First-principles data

compound  case  method  remark  A_iso(³¹P) [MHz]  ³¹P anisotropic hyperfine coupling constant b (A∥ = a + 2b) [MHz]
gallium(III) phosphide  gallium–phosphorus divacancy (VGa–VP), charge -1, spin 1/2, about Cs symmetry, nucleus: P with 4 Ga at 2.36 to 2.37 Å, 5.84 Å from the atom with the most spin, mean of 2 alike  HSE06  this charge is never the stable one; the isotropic part lacks core polarization  23.5  2.60
indium(III) phosphide  indium–phosphorus divacancy (VIn–VP), charge +1, spin 1/2, about Cs symmetry, nucleus: P with 4 In at 2.55 to 2.57 Å, 4.07 Å from the atom with the most spin  r2SCAN on HSE06 geometries  the isotropic part lacks core polarization  32.4  16.0
4H-silicon carbide  P-vacancy pair (PSi–VC), 4H polytype, charge +2, spin 1/2, on the quasi-cubic site of C and the quasi-cubic site of Si, about C3v symmetry, nucleus: P with 3 C at 1.81 Å, part of the defect and with the most spin  DD-PBE0 on HSE06 geometries  the isotropic part lacks core polarization  987  141